Simulation summary

At the HSE06+rVV10 on r²SCAN+rVV10 geometries level, single Pd atom on suspended pristine single-layer 1H-MoS₂, 4% biaxial tension applied (where it lands, in a periodic sheet of 81 atoms) shows a top filled electronic level, measured from the vacuum level on the side where the atom sits of -5.97 eV and a LUMO level, with the atom-side vacuum level as zero of -4.79 eV.
At the r²SCAN level, interstitial H in Au [Fm-3m] (another low site, H next to 3 Au, 1.73 Å from the nearest ideal Au site) shows a ħω_min of the three H normal modes (frozen host) of 50 meV, a ħω_2 of H in the frozen host (ω_1 ≤ ω_2 ≤ ω_3) of 109 meV and a vibrational quantum hν of H in a rigid host (stiffest of three modes) of 109 meV.
At the HSE06 level, Ag adatom on free-standing monolayer phosphorene (remark: not checked against measurements) shows a binding energy of the free neutral atom to the sheet (positive if bound) of 0.86 eV.
According to rev-vdW-DF2//r²SCAN+rVV10, the reaction NH3(g) → NH2* + H* (dissociative adsorption; NH2 goes to the Ga atom and H to the N atom) at two bonded surface atoms (bare Ga and bare N) on clean GaN(10-10) (1.32 nm² cell) (remark: r2SCAN+rVV10 missed its lab check on barriers) has an E_a from the adsorbed state of 0.83 eV and a transition-state energy relative to the separated reactants of -0.68 eV.
According to optB88-vdW//rev-vdW-DF2, Mo((CH₃)₃CN)* → Mo* + (CH₃)₃CN* on the Si-terminated Mo₃Si(110) surface (remark: this method puts whole depositions too far uphill) has a ΔE_r (each adsorbed species calculated separately) of 0.40 eV.
According to transition-state theory with Eckart tunneling on CCSD(T)//ωB97X-D3(BJ), the silylation channel of the gas-phase Ta(CH₃)₃Cl₂ + SiH₄ reaction leading to Ta(SiH₃)(CH₃)₃Cl + HCl (remark: not checked against measurements; its basis overbinds saddles with such heavy atoms, so the barrier is probably too low) has a common logarithm of the high-pressure limiting rate coefficient in cm³ molecule⁻¹ s⁻¹ at 100 °C of -40.2, a common logarithm of the high-pressure limiting rate coefficient in cm³ molecule⁻¹ s⁻¹ at 200 °C of -34.3, a common logarithm of the high-pressure limiting rate coefficient in cm³ molecule⁻¹ s⁻¹ at 300 °C of -30.5 and a common logarithm of the high-pressure limiting rate coefficient in cm³ molecule⁻¹ s⁻¹ at 400 °C of -27.7.
According to r²SCAN, an O atom (bonded to 1 In and 2 Ga; 3.19 Å from the defect) at interstitial H (charge -1; as H on metal; nearest metals Zn at 1.7 Å, In at 2.2 Å, In at 2.2 Å, Ga at 2.9 Å and In at 3.3 Å) in amorphous InGaZnO4 of low density (4.75 g/cm³) (remark: such values missed their lab check; a learned potential made the glass; usually not the lowest form at this charge; includes a lasting rearrangement of the glass) has a ¹⁷O quadrupolar coupling constant C_Q of 3.68 MHz and a quadrupolar asymmetry parameter η_Q of 0.49.
According to rev-vdW-DF2, CCHCCHCHCC on Ru(0001) with 7.9 preadsorbed O atoms per nm² (1.02 nm² cell) has a shortest C–Ru bond length between adsorbate and surface of 1.96 Å and a longest C–C bond in the adsorbed species of 1.45 Å.
At the PBEsol at r²SCAN's lattice level, the complex formed by interstitial H and F at the O position in monoclinic HfO₂ (charge -2, at a 4-fold site of O, C1 symmetry, local vibrational mode: the highest of 3) shows a harmonic wavenumber of 1690 1/cm.
At the r²SCAN+rVV10 level, the reaction IMe → C5H7N2* + H* (by C-H scission; IMe = 1,3-dimethylimidazol-2-ylidene) on clean Cu(111) surface (0.88 nm² cell) (remark: this method missed its lab check on barriers) shows an activation barrier relative to the adsorbed state of 1.09 eV and a transition-state energy relative to the separated reactants of -0.68 eV.
According to transition-state theory on ωB97M-V//r²SCAN+rVV10, the reaction Ru(dmbd)(CO)3 → Ru(dmbd)(CO)2* + CO (Ru(dmbd)(CO)3 = tricarbonyl(2,3-dimethylbutadiene)ruthenium) at a full inhibitor layer of acetic acid (bound by AcOH + OH* → C2H3O2* + H2O; 3.4 per nm²), less one molecule per cell, on a-SiO₂ (4.1 OH/nm²) (1.45 nm² cell, gas at 10 Pa) (remark: not checked against measurements; one patch of a glass that a learned potential made; the slab has a lower form; with estimated vibrations) has a log10 of the net rate per site in s⁻¹ at 150 °C, for this reaction in the absence of competing ones of -11.9, a log10 of the net rate per site in s⁻¹ at 250 °C, for this reaction in the absence of competing ones of -10.0 and a log10 of the net rate per site in s⁻¹ at 350 °C, for this reaction in the absence of competing ones of -8.7.
According to GGA-PBEsol, LaNiIn₄ [#63] (r2SCAN structure, axes a < c < b) has a Sharvin conductance per unit area through the (111) plane of 0.429 ×10¹⁵ S/m².
At the ωB97M-V//ωB97X-D3(BJ) level, the gas-phase dissociative ionization e⁻ + GaBr3(PMe3) → GaBr2(PMe3)⁺ + Br + 2 e⁻ (remark: not checked against measurements) shows a thermochemical onset at 0 K of 9.72 eV.
According to optB88-vdW//rev-vdW-DF2, C₂H₅/W(110) (1.14 nm² cell) has an E_f per adsorbate at 0.9 nm⁻² (average, referenced to CH₄(g) and H₂(g)) of 0.51 eV, an E_f per adsorbate at 2.6 nm⁻² (average, referenced to CH₄(g) and H₂(g)) of 0.55 eV, an E_f per adsorbate at 3.5 nm⁻² (average, referenced to CH₄(g) and H₂(g)) of 0.58 eV, an E_f per adsorbate at 5.3 nm⁻² (average, referenced to CH₄(g) and H₂(g)) of 0.64 eV, an E_f per adsorbate at 6.1 nm⁻² (average, referenced to CH₄(g) and H₂(g)) of 0.81 eV and an E_f per adsorbate at 7.9 nm⁻² (average, referenced to CH₄(g) and H₂(g)) of 1.11 eV.
At the HSE06 (relaxed in HSE06) level, O interstitial in an amorphous In-Ga mixed oxide (In:Ga = 1:1 by moles of metal) (at a site where it rests at charge 0 as a peroxide ion, with O bonded to Ga at 1.97 Å, In at 2.23 Å, In at 2.53 Å, and O bonded to Ga at 1.85 Å, In at 2.34 Å, Fermi level at the conduction band minimum, against ½O2) (remark: a learned potential made the glass; not checked against measurements, and a related check on crystals missed; one site in one model) shows a charged-state formation energy (q = 0) of 1.11 eV, a charged-state formation energy (q = -1) of 0.55 eV and a charged-state formation energy (q = -2) of -1.22 eV.
According to HSE06, Zr vacancy in freestanding monolayer 1T-ZrS₂ (remark: such values missed their lab check) has a transition level ε(0/2+) measured from the VBM of 0.47 eV, a transition level ε(0/2+) measured down from the CBM of 1.58 eV, a (+2/0) charge transition level relative to the vacuum level of -6.64 eV, a transition level ε(2-/0) measured from the VBM of 1.64 eV, a transition level ε(2-/0) measured down from the CBM of 0.42 eV and a (0/-2) charge transition level relative to the vacuum level of -5.47 eV.
At the LAK level, O vacancy in amorphous Al₂O₃ stack with TaN(001) electrodes and 4.8 extra O per nm² (7.8 Å from the electrode's outer plane at interface 1, in the amorphous Al2O3, at a site bonded to 3 Al, 8.0×10¹³ per cm²) (remark: one site in one model; includes a wider rearrangement of the stack; a lone defect's would differ; not checked against measurements) shows an E_f(E_F,electrode) relative to molecular O₂ of 6.34 eV, a scavenging energy for moving this site's O to an interstitial site inside the electrode (negative = favourable) of 4.88 eV and a ΔE(O: this site → nearer interface), negative if favorable of 3.38 eV.
According to rev-vdW-DF2, the reaction CH2CH2CHC* → CHCH2CHC* + H* on Ir(211) (remark: not checked against measurements) has a ΔE_r (each adsorbed species calculated separately) of -0.30 eV.
According to optB88-vdW//rev-vdW-DF2, CH₃C(CH)CH₃* → CH₃C(C)CH₃* + H* on Al/Co-terminated CoAl(110) (remark: the same calculation in rev-vdW-DF2 missed its lab check) has a reaction barrier measured from the adsorbed reactant of 0.07 eV.
According to HSE06 on r²SCAN+rVV10 geometries, Pca2_1 HfO₂:(Y,Si) with 12.5% Y and 6.25% Si on the cation sublattice and 3.12% charge-compensating V_O on the O sublattice (stress-free, one quasi-random Hf26Y4Si2O62 cell, uniform polarization reversal through the tetragonal structure) (remark: not checked against measurements; the polar phase is strongly distorted; the tetragonal structure is distorted; the reversed state isn't stable) has an activation energy to reach the tetragonal phase of 9.2 meV per formula unit.
According to optB86b-vdW on r²SCAN geometries, Cu at the B position in TaB₂ [#191] (remark: not checked against measurements) has a solution energy of Cu relative to bulk Cu and bulk B of 1.11 eV.
According to r²SCAN+rVV10, a short-circuited capacitor of tetragonal P42/nmc ZrO₂(100) with Si-terminated CoSi₂(001) electrodes (8 cation planes thick, clamped to the polar phase's lattice, pseudocubic indices, fourfold axis in the plane along the polar phase's long axis, fluorite-type CoSi2 strained to fit the film, abrupt single-domain model, at the narrower of its two interfaces) (remark: not checked against measurements; the film's middle turned polar; the film reconstructed here) has an interfacial O–Si contact density (O in the film, Si in the electrode) of 7.5 per nm², a shortest O(film)–Si(electrode) distance of 1.68 Å, an avg. contact length, film O to electrode Si of 1.68 Å, an interfacial Zr–Si contact density (Zr in the film, Si in the electrode) of 30.0 per nm², a shortest Zr(film)–Si(electrode) distance of 2.96 Å and an avg. contact length, film Zr to electrode Si of 3.08 Å.
At the optB88-vdW//rev-vdW-DF2 level, WB₄ [#194] (remark: not checked against measurements) shows an enthalpy of formation at 298 K (harmonic approximation) of -0.221 eV/atom.
According to CCSD(T)//ωB97X-D3(BJ), the gas-phase dissociative ionization e⁻ + SnH3(NHMe) → SnH3 + NHMe⁺ (rearranged) + 2 e⁻ (remark: not checked against measurements) has a thermochemical onset at 0 K of 8.82 eV.
At the r²SCAN on HSE06 geometries level, interstitial Nb in diamond cubic Si [Fd-3m] (charge +2, spin 3/2, about Td symmetry, nucleus: Nb with 10 Si at 2.49 to 2.79 Å, part of the defect and with the most spin) (remark: transition-metal guests' couplings missed their lab check; sensitive to the k-mesh; the orbital term is left out, and may be large; in a test radical the isotropic part was over 25% off the all-electron value) shows an anisotropic hyperfine constant b of ⁹³Nb (A∥ = a + 2b) of 0.00 MHz.
At the HSE06 on r²SCAN geometries level, an O atom (bonded to 1 In and 3 Zn; 3.02 Å from the defect) at an O vacancy (charge 0; the missing O was bonded to 2 In and 2 Zn; nearest metals In at 1.8 Å, In at 2.2 Å, Zn at 2.4 Å, Zn at 3.0 Å and Zn at 3.4 Å) in amorphous 1:1:4 indium-gallium-zinc oxide (remark: such values missed their lab check; a learned potential made the glass; it may ionize in a larger cell) shows a ¹⁷O quadrupolar coupling constant C_Q of 2.47 MHz.
At the HSE06 + Boltzmann transport with a constant mean free path level, LiMg₂Ga [#225] (r2SCAN structure) (remark: not checked against measurements) shows a transverse orbital magnetoresistance ratio averaged over three axes for field times mean free path of 100 T nm of 2.8 %, a transverse orbital magnetoresistance ratio averaged over three axes for field times mean free path of 1000 T nm of 92 %, a longitudinal orbital MR (three-axis average, field × mean free path = 100 T nm) of 1.5 % and a longitudinal orbital MR (three-axis average, field × mean free path = 1000 T nm) of 32 %.
At the harmonic transition-state theory on optB88-vdW//rev-vdW-DF2 level, the reaction CH3NH2* → CH3NH* + H* on Al-terminated Al3Ta(110) (remark: the same calculation in rev-vdW-DF2 missed its lab check on barriers; a lower minimum than the products' lies just after the saddle) shows a 300 °C reverse rate constant per site at unit coverages, log10(k/s⁻¹) of 1.6.
At the ωB97M-V/SMD//B3LYP-D4 with no outer waters level, the [RuF₂(OH)₄]²⁻ dianion in the aqueous phase (octahedral, triplet) shows an IAO charge on Ru of 1.73 e, an average intrinsic atomic orbital (IAO) charge per F ligand of -0.72 e, a mean IAO partial charge on the OH ligands of -0.57 e, an IAO partial charge of the most positively charged hydrogen atom of 0.381 e and an unpaired spin population on the Ru atom of 1.67.
At the r²SCAN level, Sc/Nb co-substituted Pca2₁ ZrO₂ (Sc on 3.12% of cation sites, Nb on 3.12% of cation sites) (stress-free, one quasi-random Zr30ScNbO64 cell, uniform polarization reversal with the polar and spacer layers swapping roles) (remark: not checked against measurements; another path to the same state is lower) shows an activation barrier for ferroelectric switching of 71.2 meV per formula unit.
At the r²SCAN+rVV10 level, Si0.5Ge0.5(100), with OH on each dimer's Si and H on its Ge, on alternate sides of the row, after replacing 2.4 OH per nm² by F (1.23 nm² cell) (remark: one random arrangement of the alloy; this method missed its lab check on level shifts) shows a vacuum-level shift ΔE_vac from the unmodified surface, with the slab-interior potential as reference of 0.70 eV.
At the B2GP-PLYP-D3(BJ)//ωB97X-D3(BJ) level, the gas-phase dissociative electron attachment e⁻ + GaCl2(dmp) → GaCl(dmp)⁻ + Cl (dmp: 3-dimethylaminopropyl) (remark: not checked against measurements) shows a thermochemical onset at 0 K of 3.45 eV.